Calculations on a scandium–titanium defect pair (Sc_Al–Ti_Al) in AlN (aluminum nitride) (charge -1, spin 1, about Cs symmetry, nucleus: Al with 4 N at 1.84 to 1.90 Å, 3.18 Å from the atom with the most spin, mean of 2 alike) with HSE06 (remark: the isotropic part lacks core polarization) yield an isotropic component of the aluminum-27 hyperfine interaction of 10.1 MHz and a ²⁷Al anisotropic hyperfine constant b (A∥ = a + 2b) of 0.76 MHz.
Calculations on the reaction AlMe3 → AlMe2* + Me* (dissociative adsorption) on bare wz-ZnO(101̄0) surface (in-plane supercell area 1.34 nm²) with rev-vdW-DF2//r2SCAN+rVV10 (remark: not checked against measurements) yield a ΔE_ads before reaction (negative if bound) of -2.15 eV, a ΔE_rxn from the separated reactants to the product of -0.97 eV and a reaction energy at the most stable site found, from separated reactants to product of -2.54 eV.
Calculations on iridium on the silicon site (Ir_Si) in hexagonal Pd₂Si (palladium silicide) (space group P6̄2m) (lowest-energy inequivalent site, rich limits bounded by the elemental phases or spontaneous vacancy formation, competing compounds not considered) with r²SCAN (remark: not checked against measurements) yield an Ir impurity formation energy in the Pd-rich limit, referenced to bulk Ir of 0.86 eV and an Ir impurity formation energy in the Si-rich limit, referenced to bulk Ir of 2.94 eV.
With r2SCAN molecular dynamics, we obtain for the P knock-on in cubic GaP (gallium phosphide) (space group F4̄3m) (144-atom simulation box at 0 K, 4 bonded Ga neighbours, knock-on along [-0.2 -1 -0.57] at 29° to the direction towards one of them, Ga atom 2.1 Å forward along the recoil axis and 1.1 Å off it) a max. PKA displacement (E_PKA = 29.7 eV) of 3.43 Å, a max. PKA displacement (E_PKA = 35.7 eV) of 3.15 Å, a max. PKA displacement (E_PKA = 39.1 eV) of 3.19 Å and a max. PKA displacement (E_PKA = 42.8 eV) of 5.33 Å.
With transition-state theory on r2SCAN+rVV10, we obtain for one N atom on free-standing graphene with a six-atom hole (one ring) whose 6 rim atoms are replaced by O (remark: not checked against measurements; bonds of the sheet break open; only between two bound sites, not for getting free; leaving the opening costs more; rough, by a factor of ten or more; no tunnelling) a log10 k (k in s⁻¹) for crossing the sheet's penetration barrier at 25 °C, starting from the landing site of 5.6, a log10 of the prefactor for crossing the barrier through the sheet in s⁻¹, from where it lands, 25 °C of 13.1, a log10 k (k in s⁻¹) for crossing the sheet's penetration barrier at 400 °C, starting from the landing site of 9.8 and a log10 of the prefactor for crossing the barrier through the sheet in s⁻¹, from where it lands, 400 °C of 13.1.
Calculations on an oxygen divacancy (Vac_O–Vac_O) in hafnon (hafnium silicate) (charge -2, atom: Hf with 5 O at 2.12 to 2.51 Å and 2 Si at 2.65 to 2.75 Å, 1.6 Å from the defect) with HSE06 ΔSCF on r2SCAN geometries (remark: such values missed their lab check, which had only other elements; the frozen core may make Hf's shifts 10 to 20% too large) yield a Hf 4f BE shift vs. pristine crystal of -3.04 eV.
Calculations on an O atom (bonded to 2 In and 1 Ga; 2.18 Å from the defect) at interstitial H (charge +1; as a hydroxyl; nearest metals Ga at 2.4 Å, Ga at 2.5 Å, Ga at 2.9 Å, Ga at 2.9 Å and In at 3.4 Å) in amorphous 2:3:1 indium-gallium-zinc oxide with LAK on r2SCAN geometries (remark: such values missed their lab check; a learned potential made the glass) yield a ¹⁷O quadrupolar coupling constant C_Q of 3.27 MHz.
Calculations on an In atom (bonded to 6 O; 3.86 Å from the defect) at an O vacancy holding one H (charge -1; as H on metal; the missing O was bonded to 2 In and 2 Zn; nearest metals Zn at 1.7 Å, Zn at 2.0 Å, In at 2.1 Å, In at 2.1 Å and In at 3.1 Å) in amorphous 1:1:2 indium-gallium-zinc oxide with HSE06 on r2SCAN geometries (remark: such values missed their lab check, which had only other elements; a learned potential made the glass; it may ionize in a larger cell; metals trap two of the electrons, and in HSE06 such forms are almost never as stable as charge +1; the sign means little, as η is near 1) yield a ¹¹⁵In C_Q of 191 MHz.
Calculations on an O atom (neighbours Ga at 1.84 Å (which has 5 O), Ga at 1.90 Å (5 O), In at 2.12 Å (6 O)) in amorphous indium-gallium oxide (1:2 In:Ga) (melt-quench model no. 4, without defects, 1 eV smearing, energy calibration from the experimental ZnO peak position) with r2SCAN with a full core hole (remark: not checked against measurements; a learned potential made the glass) yield a σ_peak (O K-edge absorption, 1st of 2 peaks) of 0.95 Mb and a σ_abs at O K-edge peak 2 of 2 of 0.83 Mb.
With LAK on r2SCAN geometries, we obtain for substitutionally H-doped Zn₂SnO₄ (P₄₁₂₂) (3.12% of O sites, 1.5×10²¹ cm⁻³) (neutral charge state, periodic dopant images, 3 Zn and 1 Sn nearest neighbours, cell held at the pristine r2SCAN lattice, site symmetry 1, SOC neglected) (remark: not checked against measurements) a number of conduction electrons per impurity atom of 1.
With rev-vdW-DF2//r2SCAN+rVV10, we obtain for SiH(NMe2)3 adsorbed on bare monoclinic HfO2(001) (coverage 0.95 per nm², intact) (remark: not checked against measurements; the surface is metastable, as it has a lower form; at best metastable, as a reacted form is lower in r2SCAN+rVV10; a bond of the surface opens) an adsorption energy (negative if bound) of -2.04 eV.
Calculations on vacancy-mediated bismuth diffusion in hexagonal AlTi₂N (space group P6₃/mmc) (occupying the Al lattice site, associated with a missing Al atom) with r²SCAN yield a local magnetic moment on Bi in the transition state of 0 Bohr magnetons, a relaxation volume at the saddle point of 7.6 Å^3, a shortest Bi–Ti separation in the transition-state geometry of 2.85 Å and a shortest Bi–Al separation in the transition-state geometry of 2.86 Å.
With optB88-vdW//rev-vdW-DF2, we obtain for Al(CH3)3 adsorbed on Pt(111) (remark: the same calculation in rev-vdW-DF2 missed its lab check on binding energies; a bond is so stretched that an adsorbate may be little more than its pieces) a harmonic Gibbs free energy of adsorption at 10 Pa and 200 °C of -1.19 eV, a harmonic Gibbs free energy of adsorption at 10 Pa and 300 °C of -0.90 eV and a harmonic Gibbs free energy of adsorption at 10 Pa and 400 °C of -0.61 eV.
Calculations on a magnesium–sulfur defect pair (Mg_Ga–S_O) in beta-gallium oxide (space group C2/m) (charge 0, spin 1/2, on the O site with 3 Ga at a mean 1.91 Å and the Ga site with 6 O at a mean 2.00 Å, about C1 symmetry, nucleus: Mg with 5 O at 1.97 to 2.14 Å and 1 S at 2.55 Å, part of the defect, 2.55 Å from the atom with the most spin) with HSE06 (remark: this charge is never the stable one; the isotropic part lacks core polarization) yield an isotropic part of the ²⁵Mg hyperfine tensor of -1.73 MHz and an axial component b of the ²⁵Mg hyperfine tensor (A_∥ = A_iso + 2b) of -0.92 MHz.
With ωB97M-V/C-PCM//B3LYP-D4, we obtain for the reaction of Ti(OH)₂F–OTi(OH)₃ (model compound for TiO₂) with HF and the H₃O⁺ ion that cleaves the Ti–O linkage in water (3 more waters included explicitly, 1 mol dm⁻³ etchant with its components already associated, metal first takes up the new ligand) (remark: this method missed its lab check; the metal has fewer neighbors than in many solids, so may react far more easily than its film; the metal may hold too few waters; ωB97M-V's barriers on metals are below measured ones; forms with a further bridge, which can be much lower, were left out) a decadic logarithm of the Eyring–Polanyi rate per bond in s⁻¹ at 25 °C with the pre-formed etchant complex at 1 mol dm⁻³ of -0.3.
Calculations on a HfSSe (S-Hf-Se from the bottom) on SnS₂ bilayer as its top layer slides from the AbC AcB into the AbC BaC stacking (registry given bottom first, anions in caps, strained to a shared lattice constant a) with LDA (remark: not checked against measurements) yield a peak interlayer shear stress (AbC BaC start) of 467 MPa.